| Formula | Space group | Functional | Remark | Highest Γ phonon frequency (with NAC) [cm⁻¹] |
|---|---|---|---|---|
| InTe | Fm-3m | GGA-PBE | the same as without the splitting, since it is a metal in PBE | 77.0 |